Calculated properties

HSE06 gives tetragonal intermetallic ZrTiPd2 (No. 123) (under biaxial strain of -0.5% in the (001) plane) a DOS near E_F (about ±0.2 eV) of 0.607 states/eV per atom and an average v_F of 5.181 10⁵ m/s.
HSE06+D3 gives AgAuCl4 (C2/m) (+4.5% uniaxial strain along [001]) a calculated minimum direct band gap of 2.241 eV, an energy relative to the unstrained structure of 1.950 meV atom⁻¹ and an applied uniaxial stress (σ > 0 for tension) of 0.524 GPa.
HSE06+D3 predicts that orthorhombic CI2Se4 (No. 33) (with the lattice vectors of CBr2Se4) has a mean distance to the closest neighbouring atom of 2.173 angstrom and a mean first-shell distance at the I site of 2.745 angstrom.
EAM (force field) gives Pd4Au5 (I4/mmm) a c44 of 53.15 GPa, an isotropic Poisson ratio (VRH) of 0.405, a longitudinal wave velocity of the polycrystalline aggregate of 3.694 km/s, a transverse wave speed c_T in a polycrystalline solid of 1.474 km/s and an elastic-constant Debye temperature T_D of 197.4 K.
r2SCAN gives Ti2Te3 (R-3) (+1.5% biaxial strain in the (10-10) plane) a unit cell dimension c of 19.30 angstrom, a mass density of 6.144 g/cm3, a mean distance to the closest neighbouring atom of 2.780 angstrom, a d_min(Ti–first shell) of 2.773 angstrom, a longest center-to-vertex distance in the Ti coordination polyhedron of 3.083 angstrom and an out-of-plane strain ε_⊥ for the (10-10) orientation of -0.932 %.
PET-OMAD-S (machine-learned potential) predicts that orthorhombic La4Bi3Te (lanthanum bismuth telluride) (No. 65) has a V/N of 35.2 Å3/atom.
r²SCAN+rVV10 gives WVSTe3 (P3m1) (no spin) a lattice parameter a of 3.463 angstrom, a unit cell dimension c of 27.20 angstrom, a mass density of 7.640 g/cm3 and a mean distance to the closest neighbouring atom of 2.600 angstrom.
PBEsol predicts that cubic ScAl3N4 (scandium aluminum nitride) (No. 215) has a V/N of 11.4 Å3/atom.
SevenNet-l3i5 (machine-learned potential) predicts that GdPd2In3 (P6/mmm) (remark: without LO-TO splitting) has an ω_max(Γ) of 228 cm⁻¹.
PBEsol gives rhombohedral intermetallic TaNb2W4Ru (No. 166) a c33 of 433.4 GPa, a c44 of 121.9 GPa, an isotropic Poisson ratio (VRH) of 0.312, a longitudinal wave velocity of the polycrystalline aggregate of 5.224 km/s, a transverse wave speed c_T in a polycrystalline solid of 2.730 km/s and an elastic-constant Debye temperature T_D of 360.6 K.
r2SCAN gives trigonal FrAg3S2 (francium silver sulfide) (No. 164) an elastic-constant Debye temperature T_D of 121.1 K.
r2SCAN predicts that orthorhombic TiRuSi (titanium ruthenium silicide) (No. 62) (under uniaxial strain of +2% in the [010] direction, other dimensions fixed) (remark: doubtful: the average over energy may be far from the value at the Fermi level itself, and can even change the other way) has a DOS near E_F (about ±0.4 eV) of 0.431 states/eV per atom.
AM05 gives monoclinic BaSi4O9 (No. 5) a calculated energy gap of 4.63 eV.
PET-OMAD-S (machine-learned potential) gives tetragonal intermetallic Y2Zn2In (No. 127) a modulus of rigidity (Hill average) of 35.91 GPa, a Young's modulus (Voigt–Reuss–Hill average) of 91.10 GPa, a c11 of 110.4 GPa, a c12 of 32.61 GPa, a c13 of 53.83 GPa and a c33 of 88.83 GPa.
PBEsol predicts that trigonal Ga3As2Se (No. 164) has a V/N of 19.1 Å3/atom.
r²SCAN+rVV10 gives tetragonal Hf4CB (No. 109) a DOS near E_F (about ±0.4 eV) of 0.629 states/eV per atom.